Simulation summary

B1WC gives Al<sub>Ga</sub> in MgGa<sub>2</sub>SnAs<sub>4</sub> in I-42m, #121 (1 in every 8 substituted) a theoretical widest gap near the Fermi level of 1.181 eV and a theoretical gap between filled and empty levels of 1.181 eV. In the lab, undoped HfSe3 (ZrSe3 type, P21/m) shows an optical gap of 1.02 eV (diffuse reflectance spectroscopy). DD-PBE0 gives Pd substituting for Se (site 3 of 3) in HfSe3 in P21/m (1 in 24) a theoretical widest gap near the Fermi level of 0.790 eV and a theoretical gap between filled and empty levels of 0.790 eV.